DFT results

Q: What does HSE06 hybrid DFT give for TiAgZn2 (Fm-3m)?
A: The calculated bandgap energy is 0.00 eV.

Q: What does GGA-PBEsol give for tetragonal Fe2PtCoNi4 (P4/mmm, no. 123)?
A: The single-crystal elastic constant C11 is 303.9 GPa, the single-crystal elastic constant C12 is 185.7 GPa, the single-crystal elastic constant C13 is 181.6 GPa, the single-crystal elastic constant C33 is 321.9 GPa, the single-crystal elastic constant C44 is 148.0 GPa and the Poisson's ratio (Voigt–Reuss–Hill average) is 0.296.

Q: What does r2SCAN meta-GGA give for SrPdCu4 (P-6m2) (+1.5% biaxial strain in the (0001) plane)?
A: The volume per atom is 16.5 Å³/atom.

Task: estimate the rev-vdW-DF2 result for tetragonal CrFe2Ni5 (I4/mmm, no. 139) (remark: doubtful).
Answer: total magnetic moment per atom 0.64 μB/atom

Q: What does r2SCAN+rVV10 give for CaCdCu4O6 (P21/m)?
A: The ΔHf is -1.23 eV atom⁻¹.

Task: estimate the r2SCAN+SOC result for orthorhombic Sc3CAs (Cmcm, no. 63).
Answer: D(E) averaged from about 0.2 eV below to about 0.2 eV above EF 0.702 states/eV per atom

Q: What does HSE06+D3 give for Sb4TeSe3I4 (P3m1)?
A: The CBM effective mass is 0.85 mₑ.

Q: What does HSE06+D3(BJ) give for monoclinic C6H4BCl3N2Se (C2/m, no. 12)?
A: The CBM effective mass is 2.55 mₑ.

Task: estimate the rev-vdW-DF2 result for a sheet of HfS2.
Answer: calculated minimum direct band gap 2.127 eV

Q: What does PBEsol+DMFT give for rhombohedral V2WCr2 (R-3m, no. 166)?
A: The maximum long-time d-shell magnetic moment in the paramagnetic phase is 0.137 Bohr magnetons, the maximum instantaneous local moment of a d shell is 1.986 Bohr magnetons and the quasiparticle mass enhancement factor m*/mb is 1.201.

Q: What does GGA-PBEsol give for cubic TiIrCoRu (F-43m, no. 216) (remark: doubtful: the cell is unstable against strain in DFT)?
A: The single-crystal elastic constant C11 is 131.9 GPa, the single-crystal elastic constant C12 is 279.2 GPa and the single-crystal elastic constant C44 is -15.32 GPa.

Task: estimate the WC result for tetragonal Ta2Ga (I4/mmm, no. 139).
Answer: D(E) averaged from about 0.2 eV below to about 0.2 eV above EF 0.789 states/eV per atom and ⟨vF⟩ 3.224 10⁵ m/s

Q: What does SCAN+rVV10 give for Cu2TiSe2Te (Imm2) (+3% biaxial strain in the (001) plane)?
A: The reciprocal of the direction-averaged inverse hole effective mass is 0.581 mₑ.

Q: What does SG4 give for tetragonal Sc4Pt3Zn (P4/mmm, no. 123) (+0.8% biaxial strain in the (001) plane) (remark: doubtful)?
A: The strain energy Es is 1.445 meV atom⁻¹.

Q: What does r2SCAN meta-GGA give for ZrPb (Cmcm)?
A: The volume per atom is 24.8 Å³/atom.

Q: What does PBEsol0 give for MgCdHg2Te4 (P3m1) (remark: doubtful: differences from other cells or methods may come from unequal k-meshes, smearings or other settings)?
A: The calculated bandgap energy is 1.21 eV.